First-principles data

Calculations on ordered GeS0.5Se1.5 (space group C2) (-0.8% uniaxial strain parallel to [001]) with r2SCAN (remark: without LO-TO splitting) yield a highest optical phonon frequency at Γ of 365 cm⁻¹.
Calculations on PbSiCSn (space group P3m1) with MACE-MPA-0 (machine-learned potential) (remark: without LO-TO splitting) yield a highest optical phonon frequency at Γ of 708 cm⁻¹.
With PBE, we obtain for α-GeTe (space group R3m) (biaxially strained by -1.6% in the (10-10) plane) (remark: without LO-TO splitting) a highest optical phonon frequency at Γ of 160 cm⁻¹. Experimentally, unstrained GeTe (rhombohedral, R3m) has a highest zone-centre phonon of 122 cm⁻¹ (A1 mode, Raman).
With PET-OMAD-S (machine-learned potential), we obtain for Zr6CN5 (space group C2/m) (remark: without LO-TO splitting) a highest optical phonon frequency at Γ of 597 cm⁻¹.
With PBEsol, we obtain for ordered Cd0.5Zn0.5O (space group P3m1) (biaxially strained by +2% in the (0001) plane) (remark: without LO-TO splitting) a highest optical phonon frequency at Γ of 516 cm⁻¹.
Calculations on ordered Cd0.2Mg0.8O (space group I-4m2) (biaxially strained by -2.4% in the (001) plane) with PBEsol (remark: without LO-TO splitting) yield a highest optical phonon frequency at Γ of 664 cm⁻¹.
With AM05, we obtain for D022 NbAl3 (space group I4/mmm) (remark: without LO-TO splitting) a highest optical phonon frequency at Γ of 374 cm⁻¹.
With PBE+D3(BJ), we obtain for 1T-TiSe2 (space group P-3m1) (remark: without LO-TO splitting) a highest optical phonon frequency at Γ of 313 cm⁻¹.
Calculations on NbW2Al6 intermetallic (space group C222) with PET-MAD-S 1.6 (machine-learned potential) (remark: without LO-TO splitting) yield a highest optical phonon frequency at Γ of 374 cm⁻¹.
Calculations on WMoCSi (space group P3m1) with PBEsol (remark: without LO-TO splitting) yield a highest optical phonon frequency at Γ of 618 cm⁻¹.
Calculations on trirutile Li2TiF6 ((001)-plane biaxial strain: -4.5%, cell clamped out of plane) with PBEsol (remark: without LO-TO splitting) yield a highest optical phonon frequency at Γ of 720 cm⁻¹.
With PBEsol, we obtain for GaAlP2 (space group R3m) (+3.6% biaxial strain in the (0001) plane, other dimensions held) (remark: without LO-TO splitting) a highest optical phonon frequency at Γ of 404 cm⁻¹.
Calculations on hexagonal La2O2S with PBEsol (remark: without LO-TO splitting) yield a highest optical phonon frequency at Γ of 404 cm⁻¹.
With PET-OMat-S (machine-learned potential), we obtain for BaSnSTe (space group Pmm2) (remark: without LO-TO splitting) a highest optical phonon frequency at Γ of 239 cm⁻¹.
With PBEsol, we obtain for ordered PbHf0.5Ti0.5O3 (space group P4mm) (remark: without LO-TO splitting) a highest optical phonon frequency at Γ of 770 cm⁻¹.
With optB88-vdW, we obtain for ordered MoSe1.5Te0.5 (space group P3m1) (remark: without LO-TO splitting) a highest optical phonon frequency at Γ of 326 cm⁻¹.
Calculations on Hg2Cd2O3Se (space group P4/mmm) with MACE-MPA-0 (machine-learned potential) (remark: without LO-TO splitting) yield a highest optical phonon frequency at Γ of 512 cm⁻¹.
With GFN1-xTB (tight binding), we obtain for ordered GaP0.5As0.25Sb0.25 (space group Pmm2) (remark: without LO-TO splitting) a highest optical phonon frequency at Γ of 311 cm⁻¹.
With SevenNet-l3i5+D3(BJ) (machine-learned potential), we obtain for Au3AsSe3 (space group R3c) (remark: without LO-TO splitting) a highest optical phonon frequency at Γ of 240 cm⁻¹.
With SevenNet-0 (machine-learned potential), we obtain for Pb2RuZrO6 (space group I4/m) (remark: without LO-TO splitting) a highest optical phonon frequency at Γ of 690 cm⁻¹.
With PET-MAD-S 1.6 (machine-learned potential), we obtain for ordered Ge0.75Si0.25 (space group P-4m2) (biaxially strained by -1% in the (100) plane) (remark: without LO-TO splitting) a highest optical phonon frequency at Γ of 400 cm⁻¹.
Calculations on ordered Ge0.5Si4.5C2 (space group Cm) with PET-MAD-S 1.6 (machine-learned potential) (remark: without LO-TO splitting) yield a highest optical phonon frequency at Γ of 794 cm⁻¹.
With GFN1-xTB (tight binding), we obtain for InAl2As3 (space group P3m1) (+2.4% uniaxial strain along [0001]) (remark: without LO-TO splitting) a highest optical phonon frequency at Γ of 343 cm⁻¹.
Calculations on CdI2-type MgI2 (biaxially strained by +2.4% in the (0001) plane) with PBE+D3 (remark: doubtful; without LO-TO splitting) yield a highest optical phonon frequency at Γ of 245 cm⁻¹.
With PBEsol, we obtain for α-SrSi2 (biaxially strained by +1.5% in the (001) plane) (remark: without LO-TO splitting) a highest optical phonon frequency at Γ of 417 cm⁻¹.
With PBEsol, we obtain for ordered Sr0.5Ca0.5ZrO3 (space group P4/mmm) (remark: without LO-TO splitting) a highest optical phonon frequency at Γ of 803 cm⁻¹.
With PBEsol, we obtain for ordered SrHf0.5Zr0.5O3 (space group P4/mmm) (remark: without LO-TO splitting) a highest optical phonon frequency at Γ of 793 cm⁻¹.
With PET-OMat-S (machine-learned potential), we obtain for WCrO6 (tungsten chromium oxide) (space group P4/mmm) (remark: without LO-TO splitting) a highest optical phonon frequency at Γ of 692 cm⁻¹.
With PET-MAD-S 1.6 (machine-learned potential), we obtain for TiTaSi2 (titanium tantalum silicide) (space group Pmmm) (remark: without LO-TO splitting) a highest optical phonon frequency at Γ of 408 cm⁻¹.
With optB88-vdW, we obtain for HfSSe (space group P3m1) (remark: without LO-TO splitting) a highest optical phonon frequency at Γ of 297 cm⁻¹.
Calculations on Sb4GaVS10 (space group Cm) with PET-MAD-S 1.6 (machine-learned potential) (remark: without LO-TO splitting) yield a highest optical phonon frequency at Γ of 462 cm⁻¹.
With PBE, we obtain for ordered Sn0.2Si0.8C (space group I-4m2) (remark: without LO-TO splitting) a highest optical phonon frequency at Γ of 861 cm⁻¹.